Simulation summary

Compound; Symmetry; Theory; Remark; Result
Pd8Ga2Bi; C2/m; GGA-PBEsol; -; density of states N(E) averaged over approximately E_F ± 0.4 eV 0.450 states/eV per atom
Cu₆Fe₂ZrS₈; P-4m2; r²SCAN; not the ground state; total magnetic moment per atom 0.42 μB/atom